First-principles data

* outward diffusion of H at the TiN(100) surface, 1.4 × 10¹⁴ H atoms/cm², from the preferred site 2.15–4.3 Å deep to the preferred subsurface site in the top 2.15 Å, tunneling not included: RPBE + harmonic transition-state theory on rescaled rev-vdW-DF2 geometries and vibrations (remark: not checked against measurements) base-10 logarithm of the rate constant in s⁻¹ at 200 °C 5.9, base-10 logarithm of the rate constant in s⁻¹ at 300 °C 7.2, base-10 logarithm of the rate constant in s⁻¹ at 400 °C 8.1
* clean Al(111), ordered monolayer of the thiol C7H8S (R-SH → RS* + ½ H2, R = benzyl), surface density 4.84 molecules per nm², 2 in each cell: rev-vdW-DF2 (remark: this kind of calculation missed its lab check; such changes were mostly too negative; a thicker slab binds a little more weakly) work function change upon coating -0.76 eV
* α-cristobalite SiO2(101) with 4.9 single silanols per nm², band of the Si-O stretch of OH bonded to Si (mixed with the motion of the slab's own bonds; bend of OH bonded to Si; the higher in wavenumber of 2 such; 2 modes per cell) at the reacting site before the step O-MoCl4* + N2H4 → O-MoCl3(NHNH2)* + HCl (earlier: MoCl5 binds at O-H and loses Cl as HCl), 1.6 nm² cell: rev-vdW-DF2 d_avg of the bonds involved in the stretching mode 1.637 angstrom
* gas-phase dissociative ionization e⁻ + Zr(GeH3)(NMe2)3 → Zr(NMe2)3⁺ + GeH3 + 2 e⁻: ωB97M-V//ωB97X-D3(BJ) (remark: not checked against measurements) thermodynamic energy threshold E_thr at 0 K 8.09 eV
* Hf(NH)Cl₂* → HfNCl₂* + H* on Hf/N-terminated HfN(100): rev-vdW-DF2 (remark: this method missed its lab check; the barrier may be too low, as DFT didn't follow the whole path) forward barrier E_a,fwd, referenced to the adsorbed reactant 0.98 eV
* Co/Ir(111) (single adatom, B step, triangular microfacet): DFT (PBEsol) ΔE(terrace → step foot) -0.766 eV
* interstitial Ge in amorphous ZrO₂, net charge +1, mean of per-cell minimum-energy sites: DFT (r2SCAN) (remark: a learned potential made the glass; charge or spin leaves the guest in some cells) q_Bader(Ge) 1.03 e, M_tot 1 Bohr magnetons
* monoclinic zirconia, C substituting for O next to Nb substituting for Zr, charge -2, spin 1/2, on the O site with 4 Zr at a mean 2.21 Å, about C1 symmetry, nucleus: Nb with 1 C at 2.02 Å and 6 O at 2.10 to 2.33 Å, part of the defect and with the most spin: hybrid DFT (HSE06) (remark: transition-metal guests' couplings missed their lab check; the orbital term is left out, and may be large) axial part (A∥ − A_iso)/2 of the niobium-93 hyperfine tensor -92.0 MHz
* polar orthorhombic (Pca21) HfO₂ with Er on 6.25% of the cation sites and compensating vacancies on 1.56% of the O sites, ε = 0% (biaxial), (001) film, Hf₃₀Er₂O₆₃ SQS supercell, uniform P reversal, oxygen moving across the cation planes via a Pbcm structure: r2SCAN+rVV10 (remark: not checked against measurements) barrier height for polarization switching 167.1 meV per formula unit, total energy change on polarization reversal with the dopant configuration frozen 2.9 meV per formula unit, c-axis spontaneous polarization, half the polarization change on switching 67.3 μC/cm²
* Sn(NMe2)4 adsorbed on hydroxylated monoclinic HfO2(001), with 7.6 bridging OH per nm², associative (non-dissociative) adsorption at 0.95 nm⁻²: r2SCAN+rVV10 (remark: at best metastable, as a reacted form is lower in r2SCAN+rVV10) shortest interfacial N-Hf bond, adsorbate N to substrate Hf 2.46 angstrom, shortest interfacial Sn-O bond, adsorbate Sn to substrate O 2.20 angstrom, shortest H-bond distance r(H···N), surface O-H donor 1.58 angstrom, largest change in Sn–N bond distance upon adsorption 0.098 angstrom, largest change in C–N bond distance upon adsorption 0.034 angstrom, largest change in C–H bond distance upon adsorption -0.013 angstrom
* the reaction Sc(acac)3* → Sc(acac)2* + acac* on Al/Sc-terminated Al3Sc(111) precovered with 2.5 CH3CH(CH2)CH3 per nm², 2.03 nm² cell, acac: acetylacetonate: harmonic transition-state theory on optB88-vdW//rev-vdW-DF2 (remark: the same calculation in rev-vdW-DF2 missed its lab check on clean surfaces' barriers; the layer rearranges into a higher form than its reference, and a lower one may exist; no saddle, and the path may rise further; may be too fast, as any rise to the separated fragments isn't counted) log10 of the forward rate constant in s⁻¹ at 200 °C -6.8, log10 of the forward rate constant in s⁻¹ at 300 °C -3.2, log10 of the forward rate constant in s⁻¹ at 400 °C -0.7, log₁₀ of the reaction probability per gas-surface collision at 300 °C, without blocking by the layer -1.9
* single Ir_Si defect in the first atomic layer of Ti₅Si₃(0001) (Si/Ti termination): rev-vdW-DF2 (remark: this method missed its lab check on pure metals) ΔE_sub (Ir from Ir(s), Si to Si(s)) 0.52 eV